Task: estimate the RPBE ΔSCF on r2SCAN+rVV10 geometries result for a surface W atom (bonded to 10 W, and to 3 C of the adsorbate; 0.1 Å above the adsorbate-free surface's top heavy atom) beside intact adsorbed pyridine on bare W(110) surface (coverage 0.88 per nm²) (remark: its lab check passed, but had no case like this).
Answer: binding energy of the W 4f7/2 photoemission line (zero at the Fermi level, calibrated using one measured line) 31.24 eV and XPS chemical shift of W 4f7/2 from the substrate component -0.15 eV